Task: estimate the GGA-PBEsol result for a neutral vanadium monovacancy (v_V) (site 3 of 3) in a sheet of WV3Se8 (36 atoms per supercell).
Answer: DOS within ~0.4 eV of EF 0.545 states/eV per atom, spin polarization around the Fermi energy -7.69 %, total spin magnetic moment of the cell 5.048 μ_B and maximum local spin moment 0.798 μ_B

Task: estimate the HSE result for Bi substituting for P (site 3 of 5) in Nb8AsP7 in Amm2 (1 in 14).
Answer: DOS within ~0.4 eV of EF 0.171 states/eV per atom

Task: estimate the SOGGA result for Si substituting for C in LaRu2Zn2C in P4/mmm (1 in 4).
Answer: DOS within ~0.4 eV of EF 0.476 states/eV per atom

Q: What does mTASK give for a neutral Ta monovacancy (VTa) in Ta2CrFe in Fm-3m (32 atoms per supercell)?
A: The DOS within ~0.4 eV of EF is 0.723 states/eV per atom, the spin polarization around the Fermi energy is -24.75 % and the maximum local spin moment is 2.543 μ_B.